Simulation summary

| compound | system | method | remark | principal component of the ¹⁰³Rh A tensor smallest in absolute value [MHz] | second-largest-magnitude principal value of the ¹⁰³Rh hyperfine tensor [MHz] | largest-magnitude principal value of the ¹⁰³Rh hyperfine tensor [MHz] | core-polarization part of the isotropic ¹⁰³Rh hyperfine coupling [MHz] |
|---|---|---|---|---|---|---|---|
| 4H-carborundum | Rh at an interstitial site (Rh(i)), 4H polytype, charge +1, spin 1, about C3v symmetry, nucleus: Rh with 6 Si at 2.17 to 2.58 Å and 6 C at 2.18 to 2.33 Å, part of the defect and with the most spin | DFT-HSE06 | transition-metal guests' couplings missed their lab check; the ground state is unsure; the orbital term is left out, and may be large | 47.0 | 47.0 | 48.4 | 12.1 |